Calculated properties

* MoRuGe (P-6m2), (11-20) surface, 6.3 Å film: r2SCAN+D3(BJ)+SOC mean density of states in a window of roughly ±0.2 eV centred on EF 0.767 states/eV per atom
* Ba3Ag2Sn2 (C2/m): r2SCAN+SOC mean density of states in a window of roughly ±0.2 eV centred on EF 0.568 states/eV per atom
* ScFeAl2 (P4/mmm): DFT-PBEsol (remark: doubtful: it relaxed to a cell whose proportions differ from the given one's by over 8%) mean density of states in a window of roughly ±0.2 eV centred on EF 0.833 states/eV per atom, average electron speed at the Fermi level 2.856 10⁵ m/s, spin polarization near the Fermi level 18.57 %, arithmetic mean of the Voigt and Reuss shear moduli 76.98 GPa, Young's modulus (Voigt–Reuss–Hill average) 189.6 GPa, elastic stiffness c11 194.4 GPa
* ZnAg2F5(010) surface (Cmcm), 10.8 Å thin film: DFT (r2SCAN) mean density of states in a window of roughly ±0.2 eV centred on EF 0.490 states/eV per atom
* NbRb2F2Br4(110) surface (C2/m), 11.9 Å thin film: v2-sregTM (remark: doubtful: a missing or small moment may come from starting with too little spin, or none) mean density of states in a window of roughly ±0.2 eV centred on EF 0.552 states/eV per atom
* PdY2Ge(010) surface (Amm2), 5.8 Å thin film: WC mean density of states in a window of roughly ±0.2 eV centred on EF 1.107 states/eV per atom
* Ga2Y2Se(11-20) surface (R-3m), 4.1 Å thin film: DFT (r2SCAN) mean density of states in a window of roughly ±0.2 eV centred on EF 0.536 states/eV per atom
* GaNb(001) surface (I41/amd), 19.7 Å thin film: BLYP mean density of states in a window of roughly ±0.2 eV centred on EF 0.585 states/eV per atom
* Ni2Si (P4/nmm): MS1 mean density of states in a window of roughly ±0.2 eV centred on EF 0.225 states/eV per atom
* LiMgPdSn-type CoFeCrGe(110) surface, 4.0 Å thin film: BEEF-vdW (remark: doubtful) mean density of states in a window of roughly ±0.2 eV centred on EF 1.059 states/eV per atom, spin polarization near the Fermi level 48.21 %, maximum atom-resolved spin moment 2.526 μB
* CrB-type manganese monoboride(001) surface, 17.6 Å thin film: HSEsol mean density of states in a window of roughly ±0.2 eV centred on EF 0.237 states/eV per atom, spin polarization near the Fermi level -6.32 %, maximum atom-resolved spin moment 3.466 μB
* Ga10NiLa2(101) surface (I4/mmm), 4.2 Å thin film: DFT (r2SCAN) mean density of states in a window of roughly ±0.2 eV centred on EF 0.352 states/eV per atom
* SnSc3(111) surface (Pm-3m), 5.1 Å thin film: rev-vdW-DF2 mean density of states in a window of roughly ±0.2 eV centred on EF 1.588 states/eV per atom
* RhCo4 (I4/mmm), (110) surface, 7.2 Å film: DFT-PBEsol mean density of states in a window of roughly ±0.2 eV centred on EF 1.317 states/eV per atom, spin polarization near the Fermi level -54.45 %, maximum atom-resolved spin moment 1.917 μB
* gadolinium ditelluride (GdTe2) (P4/nmm), (100) face, 4.4 Å thin film: DFT (r2SCAN) (remark: doubtful) mean density of states in a window of roughly ±0.2 eV centred on EF 0.371 states/eV per atom, spin polarization near the Fermi level -15.02 %
* SnAuPd4(110) surface (C2/m), 14.2 Å thin film: optPBE-vdW mean density of states in a window of roughly ±0.2 eV centred on EF 0.464 states/eV per atom